compound, space group, case, functional, calculated widest gap near the Fermi level [eV], calculated gap between filled and empty levels [eV]
Ca2Ti3O8, C2/m, "In substituting for Ca, 1 in 8", TASK, 3.768, 0.000
Rb2YScSe4, "P2/m, no. 10", -, DFT-HSE06, 2.570, 2.570
K2ZnO2, "Ibam, no. 72", -, DFT-r2SCAN, 2.673, 2.673
Ga7AlSe5S3, "P3m1, no. 156", -, HSE06+D3(BJ), 1.967, 1.967